Computed values

[r2SCAN+rVV10] In8As7P [F-43m]: shear modulus = 29 GPa, elastic modulus = 76 GPa
[DFT-r2SCAN] SrAlGeH [P3m1]: shear modulus = 44 GPa, elastic modulus = 103 GPa
[DFT-r2SCAN] ZrNbGa4 [Cmcm]: net magnetization = 0.00 μB per atom
[DFT-r2SCAN] HfAsS [P4/nmm]: net magnetization = 0.00 μB per atom
[the study of a defect in HSE06 (with r2SCAN+rVV10's lattice and size correction)] Sb2As2OSe2S3 [P2_1], S vacancy: distance of the deepest anion-vacancy transition level from the closest band edge in HSE06 = 0.70 eV
[a learned potential, on slabs that it relaxed and DFT didn't] Hf4Ti3In2PbB6N2 [P3m1], face: (1 1 0): area-weighted surface energy of the Wulff shape (MLIP-relaxed slabs, no DFT relaxation) = 1.20 J/m^2, area fraction of the dominant facet family in the Wulff shape (MLIP-relaxed slabs, no DFT relaxation) = 67 %, flatness of the equilibrium crystal shape from slabs relaxed with a machine-learning potential rather than DFT = 3.82, equilibrium crystal shape (ECS) elongation from MLFF-relaxed slabs without DFT relaxation = 1, Wulff particle sphericity Ψ (surface slabs relaxed by a machine-learning force field, not DFT) = 0.69, A({110})/A_total in the Wulff construction (slabs relaxed by MLIP only, not DFT) = 11 %
[DFT-r2SCAN] LiPa3O8 [Pm-3m], (111) surface: IP = 6.84 eV
[DFT-HSE06] Ge3W2MoO12 [C2/m]: calculated band gap with SOC = 0.94 eV
[DFT-r2SCAN] MgNb4C2 [P63/mmc], neutral C vacancy, C-rich: E_form = 3.21 eV
[DFT-PBEsol] CsRh4GeSiAs [Pmmm]: γ (most stable face and termination) = 0.02 J/m^2, Φ (lowest-energy face, lowest-energy termination) = 1.94 eV
[HSE06+D3] zinc-blende CdSe [F-43m]: net magnetization = 0.00 μB per atom
[DFT-r2SCAN] Gd5Ru2O12 [C2/m]: average volume per atom = 13.6 Å³/atom
[DFT-PBEsol] LiPt5Cu3 [P-3m1]: density ρ = 15.95 g/cc, E_compound − E_competing phases = 32 meV atom⁻¹, total DOS at the Fermi energy = 0.57 per eV per atom
[r2SCAN+rVV10] 2H-TaS2 [P63/mmc]: density ρ = 6.96 g/cc, E_compound − E_competing phases = -12 meV atom⁻¹ [expt.: density 6.86 g/cm³ (hexagonal)]
[DFT-r2SCAN] HfSnO4 [P2/c]: donor level depth EC − ED (hydrogenic model) = 34.4 meV, aB* of a hydrogen-like donor = 12.8 Å, static dielectric constant for point-charge screening = 16.1
[DFT-r2SCAN] Tl2Sr2TiNb2O10 [Ccc2]: largest {hkl} Wulff area fraction = 83 %